First-principles data

With DD-PBE0 on HSE06 geometries, we obtain for Y on La's site next to Zr on La's site in hexagonal La2O3 (P-3m1) (charge 0, spin 1/2, about Cs symmetry, nucleus: La with 7 O at 2.37 to 2.97 Å, 3.62 Å from the atom with the most spin, mean of 2 alike) (remark: this charge is never the stable one; the isotropic part lacks core polarization) an isotropic hyperfine constant a_iso of ¹³⁹La of -11.5 MHz and a ¹³⁹La dipolar hyperfine term A_dip (A∥ = A_iso + 2A_dip) of 3.75 MHz.